Cu2NiZrO4 (P2/m)
functional: HSE
remark: doubtful
mh* (harmonic average over directions): 1.149 m0

rhombohedral BeK₂Rb₂As₂ (R-3m)
functional: r²SCAN
mh* (harmonic average over directions): 1.857 m0

tetragonal Ca₂RbCsP₂ (P4mm)
functional: LDA
mh* (harmonic average over directions): 0.713 m0

monoclinic Pt₂HfS₆ (C2/m)
functional: r²SCAN
mh* (harmonic average over directions): 1.383 m0

monoclinic Zn₂MgSrBa₂Se₆ (C2/m)
functional: SOGGA
mh* (harmonic average over directions): 0.492 m0

monoclinic GaSc₅N₆ (Cm)
functional: r2SCAN+D3(BJ)-ATM
remark: doubtful
mh* (harmonic average over directions): 2.730 m0

trigonal Al₄AsSb₃ (P3m1)
functional: GGA-PBEsol
remark: doubtful: the gap is so narrow that the bands may be inverted
mh* (harmonic average over directions): 0.210 m0

orthorhombic Pb₄SrSe₂S₃ (Immm)
functional: r²SCAN
mh* (harmonic average over directions): 0.202 m0
highest phonon frequency at q = 0 for the cell used in the calculation: 224.6 cm^-1
ΔH_mix relative to SrPb₄Se₅ (Immm) and SrPb₄S₅ (Immm): 15.25 meV atom⁻¹

orthorhombic Li₃Na₃H₄At₂ (C222)
functional: EV93
mh* (harmonic average over directions): 0.848 m0

tetragonal InYN₂ (I4₁/amd)
functional: GGA-PBEsol
mh* (harmonic average over directions): 0.625 m0
arithmetic mean of the Voigt and Reuss shear moduli: 97.74 GPa
Hill-averaged Young's modulus: 245.8 GPa
elastic stiffness constant C11: 272.3 GPa
elastic stiffness constant C12: 87.35 GPa

monoclinic K₄CsH₅ (C2/m)
functional: TASK
mh* (harmonic average over directions): 2.108 m0

orthorhombic CrAlO₂Cl₂ (Pmm2)
functional: r2SCAN+rVV10
mh* (harmonic average over directions): 1.165 m0
maximum local spin moment: 2.887 μ_B

trigonal Mg₃P₂ (P-3m1)
functional: GGA-PBEsol
mh* (harmonic average over directions): 0.297 m0
arithmetic mean of the Voigt and Reuss shear moduli: 30.27 GPa
Hill-averaged Young's modulus: 78.50 GPa
elastic stiffness constant C11: 118.1 GPa
elastic stiffness constant C12: 55.73 GPa

orthorhombic CuCsSe (Cmcm)
functional: MS-PBEl
remark: doubtful
mh* (harmonic average over directions): 1.673 m0

rhombohedral SnMgS₃ (R-3)
functional: r2SCAN+D3(BJ)
mh* (harmonic average over directions): 0.814 m0

orthorhombic Zn₂CdMgO₄ (Cmmm)
functional: vdW-DF2
remark: doubtful
mh* (harmonic average over directions): 0.948 m0

rhombohedral W₂Ta₂O₁₁ (R-3m)
functional: GGA-PBEsol
remark: doubtful
mh* (harmonic average over directions): 2.494 m0

CaP2N4 (Cc)
functional: r2SCAN+D4
mh* (harmonic average over directions): 1.236 m0

tetragonal ZnBeSi₂P₄ (I-4)
functional: GGA-PBEsol
mh* (harmonic average over directions): 0.293 m0
arithmetic mean of the Voigt and Reuss shear moduli: 62.11 GPa
Hill-averaged Young's modulus: 153.1 GPa
elastic stiffness constant C11: 153.9 GPa
elastic stiffness constant C12: 63.68 GPa
elastic stiffness constant C13: 66.60 GPa

cubic ZnCaNa₂F₆ (Fm-3m)
functional: HSE
remark: doubtful
mh* (harmonic average over directions): 1.760 m0

triclinic Hf₂Se₄BrCl₃ (P1)
functional: r2SCAN+D3(BJ)
mh* (harmonic average over directions): 3.023 m0
highest phonon frequency at q = 0 for the cell used in the calculation: 320.0 cm^-1
ΔH_mix relative to HfSe₂Cl₂ (P-1) and HfSe₂Br₂ (P-1): 0.945 meV atom⁻¹

Li4NCl (R-3m)
functional: GGA-PBEsol
remark: doubtful
mh* (harmonic average over directions): 0.967 m0

orthorhombic Fr₂Se₃ (Cmc2₁)
functional: r2SCAN+D3(BJ)-ATM+SOC
mh* (harmonic average over directions): 2.261 m0

Ga3VO7 (R3m)
functional: PBEsol+U
mh* (harmonic average over directions): 2.032 m0